(110) PtPdCu₂ surface in Fm3̄m, cubic, thickness t = 6.3 Å
functional: HISS+SOC
computed band gap: 0.00 eV

Li2RaSiS4 in I-42m, (100) surface, 16.5 Å film
functional: DFT-PBEsol
surface energy: 0.47 J/m2